First-principles data

formula & space group & case & functional & result \\
\hline
ZrTaNi2Si2 & P-62m & - & DFT (r2SCAN) & shear modulus μ 109 GPa; elastic modulus 276 GPa \\
RbCr5Se8 & C2/m & - & r2SCAN fit to orders & magnon bandwidth from energy mapping 79 meV; θ$_{CW}$ (fit to energies of magnetic configurations) 257 K; spin-wave stiffness constant from a fit to the energies of magnetic configurations 75 meV Å² \\
Li2Ni3O6 & C2/m & - & DFT (r2SCAN) & ρ$_{calc}$ 4.81 g/cm3; decomposition energy ΔE$_{d}$ (compound minus competing phases) 36 meV per atom; E$_{coh}$ per atom 4.49 eV per atom \\
Ba$_{2}$P$_{4}$Si & I-42d & - & LAK & calculated direct gap E$_{g}$^dir 1.72 eV \\
Dy2CO & No. 166 & - & DFT (r2SCAN) & ρ$_{calc}$ 9.62 g/cm3; N(E$_{F}$) 0.038 per eV per atom \\
CuPt-ordered GaAs$_{0.5}$P$_{0.5}$ & - & - & HSEsol & V/N 21.1 Å³/atom \\
Ca$_{2}$CuO$_{2}$Cl$_{2}$ (calcium copper oxychloride) & I4/mmm & element: Cu & PBEsol+U+V & average Hubbard interaction ⟨U⟩ by the linear-response (LR) method 10.16 eV; average metal–ligand intersite Hubbard V from linear response 0.86 eV; PBEsol+U+V d-orbital weight at the VBM 8 % \\
B$_{2}$SiW$_{5}$ & I4/mcm & - & DFT (r2SCAN) & ρ$_{calc}$ 15.96 g/cm3; decomposition energy ΔE$_{d}$ (compound minus competing phases) -14 meV per atom; E$_{coh}$ per atom 7.38 eV per atom; N(E$_{F}$) 0.48 per eV per atom \\